| Crystal | Symmetry | System | Method | Remark | Result |
|---|---|---|---|---|---|
| alpha-As2Se3 | - | Be_As center, on the 4e site with 3 Se neighbours at a mean 2.42 Å, in the growth that favours it most, with chemical potentials relative to the elements of -1.88 eV for Be and -0.34 eV for As | r2SCAN+rVV10 with HSE06 band edges | not checked against measurements | defect formation energy ΔHD,q (q = +3, EF = EV) 1.44 eV; defect formation energy ΔHD,q (q = +1, EF = EV) 1.28 eV; defect formation energy ΔHD,q (q = 0, EF = EV) 1.59 eV; defect formation energy ΔHD,q (q = -1, EF = EV) 2.01 eV; E_form (EF at midgap) 1.01 eV |
| hexagonal MoSi2 | - | Pt_i center, in the growth that favours it most, with chemical potentials relative to the elements of -1.04 eV for Pt | r2SCAN with HSE06 band edges | an unsure finite-size correction; a lower state may be missing; not checked against measurements | defect formation energy ΔHD,q (q = 0, EF = EV) 5.00 eV; defect formation energy ΔHD,q (q = -2, EF = EV) 6.08 eV; E_form (EF at midgap) 5.00 eV |
| cristobalite-like GeSe2 | I-42d | Re on Ge's site, with chemical potentials relative to the elements of 0 eV for Re and 0 eV for Ge | r2SCAN+rVV10 with HSE06 band edges | the defect may not keep this charge in a larger cell; an unsure finite-size correction; not checked against measurements | defect formation energy ΔHD,q (q = -4, EF = EV) 10.16 eV |
| monoclinic WO3 | P21/c | Rh_W center, in the growth that favours it most, with chemical potentials relative to the elements of -0.69 eV for Rh and -5.96 eV for W | r2SCAN with HSE06 band edges | not checked against measurements | defect formation energy ΔHD,q (q = -3, EF = EV) 8.61 eV; E_form (EF at midgap) 3.24 eV |
| monoclinic ordered In0.125Al0.875N | Cm | Mn_i center, an ordered alloy, with chemical potentials relative to the elements of -1.12 eV for Mn | r2SCAN with HSE06 band edges | a lower state may be missing; not checked against measurements | defect formation energy ΔHD,q (q = +2, EF = EV) 0.50 eV; defect formation energy ΔHD,q (q = +1, EF = EV) 4.01 eV; defect formation energy ΔHD,q (q = 0, EF = EV) 7.28 eV; defect formation energy ΔHD,q (q = -1, EF = EV) 11.98 eV; defect formation energy ΔHD,q (q = -2, EF = EV) 17.14 eV; E_form (EF at midgap) 5.03 eV |
| tetragonal perovskite BaTiO3 | - | Pt_Ba center, in the growth that favours it most, with chemical potentials relative to the elements of 0 eV for Pt and -5.78 eV for Ba | r2SCAN with HSE06 band edges | the perfect host is probably unstable at 0 K; not checked against measurements | defect formation energy ΔHD,q (q = +5, EF = EV) -3.12 eV; defect formation energy ΔHD,q (q = +4, EF = EV) -2.15 eV; defect formation energy ΔHD,q (q = +2, EF = EV) -0.25 eV; defect formation energy ΔHD,q (q = +1, EF = EV) 0.61 eV; defect formation energy ΔHD,q (q = 0, EF = EV) 2.01 eV; E_form (EF at midgap) 2.01 eV |
| cubic ordered In0.25Al0.75P | P-43m | Si_i center, an ordered alloy, in the growth that favours it most, with chemical potentials relative to the elements of 0 eV for Si | r2SCAN with HSE06 band edges | a lower state may be missing; not checked against measurements | defect formation energy ΔHD,q (q = +2, EF = EV) 1.46 eV; defect formation energy ΔHD,q (q = +1, EF = EV) 2.91 eV; defect formation energy ΔHD,q (q = -1, EF = EV) 6.34 eV; defect formation energy ΔHD,q (q = -2, EF = EV) 8.73 eV; E_form (EF at midgap) 3.86 eV |
| tetragonal ordered In0.5Al0.5P | P-4m2 | Ag_Al center, in the growth that favours it most, with chemical potentials relative to the elements of 0 eV for Ag and -1.42 eV for Al | r2SCAN with HSE06 band edges | the defect may not keep this charge in a larger cell; not checked against measurements | defect formation energy ΔHD,q (q = +3, EF = EV) 2.51 eV |
| InN | - | Li_In center, with chemical potentials relative to the elements of -0.84 eV for Li and 0 eV for In | r2SCAN with HSE06 band edges | an unsure finite-size correction; not checked against measurements | defect formation energy ΔHD,q (q = +2, EF = EV) 2.06 eV; defect formation energy ΔHD,q (q = -2, EF = EV) 5.43 eV; E_form (EF at midgap) 2.74 eV |
| ordered Hf0.5Zr0.5O2 | P-1 | Pd_i center, an ordered alloy, in the growth that favours it most, with chemical potentials relative to the elements of 0 eV for Pd | r2SCAN with HSE06 band edges | a lower state may be missing; an unsure finite-size correction; not checked against measurements | defect formation energy ΔHD,q (q = +4, EF = EV) -2.34 eV; defect formation energy ΔHD,q (q = +3, EF = EV) -2.45 eV |
| ZrSiO4 | I41/amd | Nb on Zr's site, in the growth that favours it most, with chemical potentials relative to the elements of -1.35 eV for Nb and -4.46 eV for Zr | r2SCAN with HSE06 band edges | not checked against measurements | defect formation energy ΔHD,q (q = +1, EF = EV) -3.31 eV; defect formation energy ΔHD,q (q = 0, EF = EV) 0.67 eV; E_form (EF at midgap) -0.08 eV |
| cubic Sc2O3 | Ia-3 | Co_i center, in the growth that favours it most, with chemical potentials relative to the elements of 0 eV for Co | r2SCAN with HSE06 band edges | a lower state may be missing; not checked against measurements | defect formation energy ΔHD,q (q = -3, EF = EV) 20.20 eV; E_form (EF at midgap) 2.26 eV |